First-principles data

| crystal | system | method | remark | Cu 2p3/2 relative binding energy (substrate line set to zero) [eV] |
|---|---|---|---|---|
| bare Cu2O(111) surface | surface Cu atom (bonded to H and O, and to Si of the adsorbate; 0.6 Å below the adsorbate-free surface's top heavy atom; one of 2 alike) beside reacted Si2H6 (split into SiH3 (on Cu and O) and SiH3 (on Cu)), surface coverage 0.81 nm⁻² | PBEsol ΔSCF on r²SCAN+rVV10 geometries | its lab check passed, but had no case like this; another termination may be more stable; the surface is metastable, as it has a lower form; includes a rearrangement of the slab; other products may be lower; less sure for a transition metal in a compound | 0.90 |